Simulation summary

sinoite (disilicon dinitride oxide), Co incorporated on the Si sublattice, charge +1, spin 3, about C1 symmetry, nucleus: Co with 1 O at 1.74 Å and 3 N at 1.80 to 1.91 Å, part of the defect and with the most spin / HSE06 (remark: transition-metal guests' couplings missed their lab check; the orbital term is left out, and may be large) / ⁵⁹Co Fermi contact coupling constant: -103 MHz / anisotropic ⁵⁹Co hyperfine parameter b (A∥ = a + 2b): 17.0 MHz